Computed values

Q: What does a learned potential give for amorphous Ge0.29Si0.1Se0.207S0.403?
A: The mass per unit volume is 3.200 g/cm^3, the atomic number density is 36.251 atoms/nm³ and the mean coordination number (MCN) is 2.747.

Task: estimate the a learned potential result for amorphous As33Si16Ge5Te46.
Answer: mass per unit volume 4.741 g/cm^3, atomic number density 31.187 atoms/nm³ and mean coordination number (MCN) 2.786

Task: estimate the r2SCAN+rVV10 result for amorphous Ge0.09Te0.63Se0.28 (remark: a learned potential made the glass).
Answer: density (d) 5.268 g/cm^3, elastic modulus 18.262 GPa, average CN 2.308, average bond distance 2.655 angstrom and formation energy per atom (E_form) 0.043 eV per atom

Q: What does r2SCAN+rVV10 give for amorphous Sb29Ge26Te24Se21 (remark: a learned potential made the glass)?
A: The mass per unit volume is 5.48 g/cm^3.

Task: estimate the r2SCAN+rVV10 result for amorphous Sb0.48Se0.52 (remark: a learned potential made the glass).
Answer: density (d) 5.353 g/cm^3, elastic modulus 21.222 GPa, average CN 2.624, average bond distance 2.686 angstrom and formation energy per atom (E_form) -0.139 eV per atom

Q: What does r2SCAN+rVV10 give for amorphous La72Al15Hf13 oxynitride with 41% N (remark: a learned potential made the glass)?
A: The density (d) is 6.305 g/cm^3, the elastic modulus is 83.196 GPa, the average cation CN is 5.536, the average bond distance is 2.380 angstrom and the formation energy per atom (E_form) is -2.695 eV per atom.

Task: estimate the r2SCAN result for Co0.69Mo0.06B0.05P0.2 glass (remark: a learned potential made the glass).
Answer: mass per unit volume 8.10 g/cm^3

Q: What does r2SCAN+rVV10 give for amorphous 41.6Nb2O5·54TiO2·4.4Ta2O5 (remark: a learned potential made the glass)?
A: The mass per unit volume is 4.56 g/cm^3.